DFT results

HSE06@PBE predicts that InGa2AlP4 (Pm) ((010) biaxial strain, ε∥ = +1.5%, ε⊥ = 0) has a calculated electronic band gap of 1.6 eV.

GFN1-xTB (tight binding) gives HfZrTi2Se8 (C222) (-2.25% isotropic strain within the (010) plane) (remark: doubtful: so small a gap may close between the k-points) a calculated electronic band gap of 0.1 eV.

HSE06@PBE predicts that Ge2OF2 (C2/m) (-1% isotropic strain within the (001) plane) has a calculated electronic band gap of 4.0 eV.

GGA-PBEsol gives ZrWO5 (Pmn21) (+1.2% biaxial strain in the (010) plane) a calculated electronic band gap of 0.9 eV.

GGA-PBEsol predicts that manganese sulfide (MnS) (R-3m) (+1.2% isotropic strain within the (0001) plane) has a calculated electronic band gap of 0.4 eV.

revPBE predicts that YAl4BN6 (P3m1) (at 3 GPa) has a calculated electronic band gap of 2.8 eV.

GGA-PBE gives TiSiO4 (P63mc) (-0.5% biaxial strain in the (0001) plane) a calculated electronic band gap of 3.9 eV.

rVV10 predicts that cadmium iodide (CdI2) (R-3m) has a calculated electronic band gap of 2.0 eV. When CdI2 (phase not stated) is measured, the band gap is 3.5 eV.

GGA-PBEsol gives ScInCd2Al2O8 (Pm) (P = 12 GPa) a calculated electronic band gap of 1.4 eV.

GLLB-SC predicts that PZT 50/50 (Pb2ZrTiO6) (I4mm) (-1.5% isotropic strain within the (001) plane) has a calculated electronic band gap of 3.9 eV.

WC gives BaSnTi2O6 (P4mm) a calculated electronic band gap of 1.2 eV.

revPBE predicts that W2MoSi6 (C2/m) (-0.75% isotropic strain within the (001) plane) has a calculated electronic band gap of 0.0 eV.